crystal, system, method, remark, result
amorphous InGaZnO4 of low density (4.75 g/cm³), "O atom (bonded to 2 In, 1 Ga and 1 Zn; 3.09 Å from the defect) at an O vacancy holding one H (charge +1; as H on metal; the missing O was bonded to 2 In and 1 Ga; nearest metals Ga at 1.8 Å, In at 2.3 Å, In at 2.7 Å, Zn at 3.2 Å and In at 3.5 Å)", r²SCAN, "not checked against measurements; a learned potential made the glass; without the cell's charged background, about 0.2 eV higher per unit of positive charge; with the core hole its sign may differ", "O 1s XPS binding energy shift (initial-state approximation) referenced to the mean of all O sites in the defect-free film 0.10 eV; O 1s binding energy shift in the initial-state approximation, relative to the same atom without the defect 0.13 eV"
hydroxylated α-cristobalite SiO2(101) with 4.9 single silanols per nm², "reaction O-AlMe2* + H2O + H2O → O-AlMe(OH)* + CH4 + H2O (co-reactant's ligand exchange; following O-H* + AlMe3 → O-AlMe2* + CH4; the grafted Al is bonded to one O and one OH of the surface), lateral cell area of 1.63 nm²", transition-state theory on ωB97M-V//r2SCAN+rVV10 with a CCSD(T) cluster correction, r2SCAN+rVV10 missed its lab check on barriers; other bonds change too, "log₁₀ of the first-order rate constant for reaction from the adsorbed state, in s⁻¹, at 100 °C 3.2; log₁₀ of the first-order rate constant for reaction from the adsorbed state, in s⁻¹, at 200 °C 5.2; log₁₀ of the first-order rate constant for reaction from the adsorbed state, in s⁻¹, at 300 °C 6.6; log₁₀ of the first-order rate constant for reaction from the adsorbed state, in s⁻¹, at 400 °C 7.5"